DFT results

PET-MAD-S 1.6 (machine-learned potential) gives Sn2WZrSe6S2 (C2/m, monoclinic) (remark: doubtful: the cell and its end members may not have kept one structure) an excess enthalpy over a mechanical mixture of C2/m ZrWSn2S8 and C2/m ZrWSn2Se8 of 4.191 meV atom⁻¹.

DFT-r2SCAN predicts that Sn2WZrSe3S5 (P1, triclinic) (remark: doubtful: the cell and its end members may not have kept one structure) has an excess enthalpy over a mechanical mixture of C2/m ZrWSn2S8 and C2/m ZrWSn2Se8 of -8.824 meV atom⁻¹.